{"formula": "CoNi2AuN", "sg": "P2/m, monoclinic", "xc": "DFT (PBEsol)", "unit-cell parameter a [Å]": 3.726, "length of lattice vector b [Å]": 3.809, "c-axis lattice parameter [Å]": 3.809}
{"formula": "SnGe11", "sg": "Pm", "case": "Sb substituting for Ge (site 1 of 11), 1 in 44", "xc": "DFT (PBEsol)", "remark": "doubtful", "electronic density of states near the Fermi level (within about 0.4 eV) [states/eV per atom]": 0.111}
{"formula": "Mg7Pt2Au2", "sg": "Imm2, orthorhombic", "xc": "r2SCAN meta-GGA", "unit-cell parameter a [Å]": 4.296, "length of lattice vector b [Å]": 12.53, "c-axis lattice parameter [Å]": 7.422}
{"formula": "L21 MnFe2Al", "xc": "PBEsol+DMFT", "remark": "not the ground state", "max. long-lived d moment (PM state) [μB]": 2.331, "largest instantaneous d-shell moment m_inst [μB]": 2.791}
{"formula": "RhNiSi2", "sg": "P4mm, tetragonal", "case": "substitutional germanium on the silicon site (next to 4 Ni, 2 Rh and 4 Si), site fraction 1/16", "xc": "DFT (PBEsol)", "electronic density of states near the Fermi level (within about 0.4 eV) [states/eV per atom]": 0.387}
{"formula": "K3NaH4S4", "sg": "P1", "xc": "DFT (PBEsol)", "volume per atom [A^3/atom]": 28.0}
{"formula": "La3Pt3InGa2", "sg": "Amm2, orthorhombic", "xc": "r²SCAN+SOC", "volume per atom [A^3/atom]": 22.4}
{"formula": "MgScPd4Ga2", "sg": "R-3m", "case": "(10-10) surface, 3.8 Å film", "xc": "r2SCAN meta-GGA", "computed VBM–CBM gap [eV]": 0.00}
{"formula": "Cs2KMoBr6", "sg": "Fm-3m, cubic", "xc": "DFT (PBEsol)", "volume per atom [A^3/atom]": 35.6}
{"formula": "ZnIn2Se3S", "sg": "Cm, monoclinic", "xc": "DFT (PBEsol)", "bulk modulus [GPa]": 40}
{"formula": "PdSn", "sg": "P6_3/mmc, hexagonal", "case": "(11-20) surface plane, 6.1 Å thin film", "xc": "EV93", "E_vac − E_F [eV]": 3.92}
{"formula": "Cs5CuSb2", "sg": "R-3m", "xc": "HSEsol", "computed minimum vertical band gap [eV]": 1.780}
{"formula": "Ca2LaIr", "sg": "Pnma, orthorhombic", "case": "(001) surface plane, 9.8 Å thin film", "xc": "SCAN+rVV10", "remark": "doubtful: it includes the strain energy of another functional's geometry", "E_surf [J m⁻²]": 0.89}
{"formula": "Zr8ZnN4", "sg": "P-1, triclinic", "case": "neutral zinc self-interstitial, supercell size: 26 atoms, reference: pure elements", "xc": "r²SCAN+D3(BJ)-ATM", "formation enthalpy [eV]": 1.27}
{"formula": "Zr5Rh2Pt", "sg": "Fmmm, orthorhombic", "xc": "DFT (PBEsol)", "electronic density of states near the Fermi level (within about 0.4 eV) [states/eV per atom]": 1.168}
{"formula": "Nb2TiSiC4", "sg": "P3m1", "case": "Bi substituting for Nb (site 2 of 2), 1 in 8", "xc": "r2SCAN meta-GGA", "ΔE_sub [eV]": 4.14}